When NbInO₄ in Cmmm, no. 65 is calculated with GW (G₀W₀@PBEsol), the calculated lowest direct band-gap energy E_dir is 3.458 eV. When BaNiO3-type ZrBaSe₃ (at 3 GPa) is calculated with MACE-MPA-0 (machine-learned potential), the mean atomic volume is 27.4 Å³/atom. When a sheet of Mo2SSe3 (+1.5% biaxial strain in its plane) is calculated with PBEsol (remark: doubtful), the IP is 5.40 eV. We ran Tersoff (force field) on open-framework Si (Si24) in Cmcm, no. 63 and found that its S-wave velocity of the polycrystalline material is 4.138 km/s and its elastic Debye temperature θ_D is 491.8 K. In the lab, Si (Fd-3m) shows a transverse speed of sound of 5.39 km/s (single crystal). In the lab, Si (diamond, Fd-3m) shows a Debye temperature of 650 K.